DFT results

At the Meep, on r²SCAN level, MoFe2B4 (Immm) shows a contrast of the reticle's dense line/space pattern of 96.9 % and a mask-induced best-focus difference between two pitches of 5.5 nm. At the Meep, on r²SCAN level, distrontium rhodate (I4₁/acd) shows a contrast of the reticle's dense line/space pattern of 98.8 % and a mask-induced best-focus difference between two pitches of 6.6 nm. At the Meep, on r²SCAN level, W₅Ti (Cmmm) shows a contrast of the reticle's dense line/space pattern of 89.7 % and a mask-induced best-focus difference between two pitches of 11.3 nm. According to Meep, on r²SCAN, PbZrHf₂ (Cmcm) has a contrast of the reticle's dense line/space pattern of 92.5 % and a mask-induced best-focus difference between two pitches of 9.7 nm. At the Meep, on r²SCAN+rVV10 level, CaMgBi (I4/mmm) shows a contrast of the reticle's dense line/space pattern of 92.8 % and a mask-induced best-focus difference between two pitches of 15.1 nm. At the Meep, on r²SCAN level, YIrGe (Pnma) shows a contrast of the reticle's dense line/space pattern of 96.7 % and a mask-induced best-focus difference between two pitches of 5.9 nm. According to Meep, on r²SCAN, BiPd₂ (I4/mmm) has a contrast of the reticle's dense line/space pattern of 93.8 % and a mask-induced best-focus difference between two pitches of 9.9 nm. According to Meep, on r²SCAN, GaV₂C MAX phase has a contrast of the reticle's dense line/space pattern of 91.9 % and a mask-induced best-focus difference between two pitches of 7.3 nm. At the Meep, on r²SCAN with the gap of HSE06 level, double perovskite OsFeCa₂O₆ shows a contrast of the reticle's dense line/space pattern of 100 % and a mask-induced best-focus difference between two pitches of 6.8 nm. According to Meep, on r²SCAN, La₂BC (C2/m) has a contrast of the reticle's dense line/space pattern of 95.6 % and a mask-induced best-focus difference between two pitches of 9.0 nm. According to Meep, on r²SCAN, Ti3IrO (Cmcm) has a contrast of the reticle's dense line/space pattern of 92.5 % and a mask-induced best-focus difference between two pitches of 11.4 nm. According to Meep, on r²SCAN, ZnSc₄S₂ (Cmcm) has a contrast of the reticle's dense line/space pattern of 96.8 % and a mask-induced best-focus difference between two pitches of 6.8 nm. According to Meep, on r²SCAN, IrFe₂ (Cmcm) has a contrast of the reticle's dense line/space pattern of 93.8 % and a mask-induced best-focus difference between two pitches of 11.8 nm. At the Meep, on r²SCAN level, Fe2Si (P-3m1) shows a contrast of the reticle's dense line/space pattern of 98.4 % and a mask-induced best-focus difference between two pitches of 5.7 nm. According to Meep, on r²SCAN+rVV10, Hg2InBi5 (Cm) has a contrast of the reticle's dense line/space pattern of 93.5 % and a mask-induced best-focus difference between two pitches of 18.0 nm. At the Meep, on r²SCAN+rVV10 with the gap of HSE06 level, Ag₂AsSe₃ (P2₁/c) shows a contrast of the reticle's dense line/space pattern of 95.3 % and a mask-induced best-focus difference between two pitches of 6.5 nm.